Calculations on monoclinic Ca2O6PtTi (P2_1/c) with r2SCAN yield a crystal density of 6.13 g/cc, an energy above the convex hull of competing phases of 23 meV atom⁻¹ and a cohesive energy of 5.75 eV atom⁻¹. Calculations on tetragonal BaIN3 (I4/mmm) with r2SCAN yield a crystal density of 4.20 g/cc, an energy above the convex hull of competing phases of 43 meV atom⁻¹ and a cohesive energy of 4.32 eV atom⁻¹. Calculations on orthorhombic AlF7Si (Imma) with r2SCAN yield a crystal density of 2.96 g/cc, an energy above the convex hull of competing phases of 65 meV atom⁻¹ and a cohesive energy of 5.13 eV atom⁻¹. Calculations on monoclinic I4LaSr (C2/c) with r2SCAN+rVV10 yield a crystal density of 5.21 g/cc, an energy above the convex hull of competing phases of 3 meV atom⁻¹, a cohesive energy of 3.77 eV atom⁻¹ and a DOS at E_F of 0.00 per eV per atom. Calculations on trigonal AlLiP2Sr (P3m1) with r2SCAN+rVV10 yield a crystal density of 2.94 g/cc and a cohesive energy of 3.90 eV atom⁻¹. Calculations on hexagonal AuGaNa2 (P6_3/mmc) with r2SCAN yield a crystal density of 5.91 g/cc, an energy above the convex hull of competing phases of 14 meV atom⁻¹, a cohesive energy of 2.39 eV atom⁻¹ and a DOS at E_F of 0.44 per eV per atom. With r2SCAN, we obtain for rhombohedral C2Mg3O4Ti5 (R-3m) a crystal density of 4.34 g/cc, a cohesive energy of 5.93 eV atom⁻¹ and a DOS at E_F of 0.285 per eV per atom. Calculations on Sb2OS2 (P21/m) with optB86b-vdW yield a crystal density of 5.18 g/cc and an energy above the convex hull of competing phases of 26 meV atom⁻¹. In experiments on Sb2OS2 (kermesite, P-1), the density is 4.68 g/cm³. With r2SCAN, we obtain for AcAu (Pm-3m) a crystal density of 11.88 g/cc, an energy above the convex hull of competing phases of 59 meV atom⁻¹, a cohesive energy of 4.31 eV atom⁻¹ and a DOS at E_F of 0.53 per eV per atom. Calculations on TlBa2BiS4 (Cm) with r2SCAN+rVV10 yield a crystal density of 5.59 g/cc and a cohesive energy of 4.18 eV atom⁻¹. Calculations on NaAu4In4 (I422) with r2SCAN yield a crystal density of 9.11 g/cc, an energy above the convex hull of competing phases of 92 meV atom⁻¹, a cohesive energy of 2.95 eV atom⁻¹ and a DOS at E_F of 0.22 per eV per atom. Calculations on tetragonal LaSbTe (P4/nmm) with r2SCAN+D4 yield a crystal density of 6.89 g/cc, an energy above the convex hull of competing phases of 7 meV atom⁻¹ and a DOS at E_F of 0.22 per eV per atom. Calculations on cubic MnNiO2 (Fd-3m) with r2SCAN+U yield a crystal density of 6.06 g/cc and an energy above the convex hull of competing phases of 12 meV atom⁻¹. Calculations on tetragonal BaNd2S4 (I-42d) with r2SCAN yield a crystal density of 5.30 g/cc and an energy above the convex hull of competing phases of 52 meV atom⁻¹. Measurements on BaNd2S4 (CaFe2O4 type, Pnma) find a density of 4.83 g/cm³ (X-ray density). With r2SCAN+rVV10, we obtain for orthorhombic BaFSbTe2 (Pmn2_1) a crystal density of 5.70 g/cc, an energy above the convex hull of competing phases of 27 meV atom⁻¹ and a cohesive energy of 3.92 eV atom⁻¹. With r2SCAN+rVV10, we obtain for Rb2HfI6 (P-3m1) a crystal density of 4.93 g/cc, an energy above the convex hull of competing phases of 28 meV atom⁻¹ and a cohesive energy of 3.26 eV atom⁻¹.